formula & case & functional & remark & result \\
\hline
gaseous W(vinyl)Cl5 & name: pentachloro(vinyl)tungsten & binary-encounter-Bethe (BEB) theory on G0W0 levels//ωB97X-D3(BJ) & not checked against measurements & peak total electron-impact ionisation cross-section 27.7 Å²; E(σ$_{max}$) for electron-impact ionization 68 eV \\
gaseous AlH3(NMe3) & name: trihydrido(trimethylamine)aluminium & binary-encounter-Bethe (BEB) theory on G0W0 levels//ωB97X-D3(BJ) & this method missed its lab check & peak total electron-impact ionisation cross-section 15.5 Å² \\
gaseous (CF3)2CO & name: hexafluoroacetone & binary-encounter-Bethe (BEB) theory on G0W0 levels//ωB97X-D3(BJ) & this method missed its lab check & peak total electron-impact ionisation cross-section 12.4 Å² \\
gaseous [AlMe2(OiPr)]2 & name: isopropoxodimethylaluminium dimer & binary-encounter-Bethe (BEB) theory on G0W0 levels//ωB97X-D3(BJ) & this method missed its lab check & peak total electron-impact ionisation cross-section 39.6 Å² \\
gaseous Al(OAc)3 & name: tris(acetato)aluminium & binary-encounter-Bethe (BEB) theory on Hartree-Fock orbitals with an ωB97M-V threshold & this method missed its lab check & peak total electron-impact ionisation cross-section 21.9 Å² \\
gaseous HfI & name: hafnium monoiodide & binary-encounter-Bethe (BEB) theory on G0W0 levels//ωB97X-D3(BJ) & not checked against measurements & peak total electron-impact ionisation cross-section 12.6 Å²; E(σ$_{max}$) for electron-impact ionization 48 eV \\
gaseous SiF & name: fluorosilylidyne radical & binary-encounter-Bethe (BEB) theory on G0W0 levels//ωB97X-D3(BJ) & this method missed its lab check & peak total electron-impact ionisation cross-section 4.66 Å² \\
gaseous GeEt3Cl & name: chlorotriethylgermane & binary-encounter-Bethe (BEB) theory on G0W0 levels//ωB97X-D3(BJ) & this method missed its lab check & peak total electron-impact ionisation cross-section 25.4 Å² \\
gaseous GeCl3Br & name: bromotrichlorogermane & binary-encounter-Bethe (BEB) theory on G0W0 levels//ωB97X-D3(BJ) & this method missed its lab check & peak total electron-impact ionisation cross-section 16.8 Å² \\
gaseous GeMe(SiH3) & name: methyl(silyl)germanium & binary-encounter-Bethe (BEB) theory on G0W0 levels//ωB97X-D3(BJ) & this method missed its lab check & peak total electron-impact ionisation cross-section 12.5 Å² \\